Computed values

* Al2MgTe4 (space group I-4, No. 82): DFT-HSE06 calculated lowest direct bandgap 3.02 eV, calculated band gap in the presence of spin-orbit coupling 2.70 eV, ρ 4.26 g/cm3, signed distance to the hull of all other phases (positive above) -8 meV/atom
* BaO5Si2 (space group Pnma, No. 62): DFT-HSE06 calculated lowest direct bandgap 6.77 eV, calculated band gap in the presence of spin-orbit coupling 6.60 eV
* PdP2O6 (space group Pmna): DFT-HSE06 calculated lowest direct bandgap 4.10 eV
* wurtzite LaN (space group P63mc): DFT-r2SCAN calculated lowest direct bandgap 1.75 eV
* CKN5O2 (space group P21/c, No. 14): DFT-HSE06 calculated lowest direct bandgap 4.25 eV
* Ag3FeV2O8 (space group C2/c): DFT-HSE06 calculated lowest direct bandgap 3.05 eV, ρ 5.52 g/cm3, signed distance to the hull of all other phases (positive above) 3 meV/atom
* Ba2La2O5 (space group P21/c, No. 14): DFT-HSE06 calculated lowest direct bandgap 5.33 eV, ρ 6.44 g/cm3, signed distance to the hull of all other phases (positive above) 14 meV/atom
* Ag2O3Si (space group Cmc21, No. 36): DFT-HSE06 calculated lowest direct bandgap 2.01 eV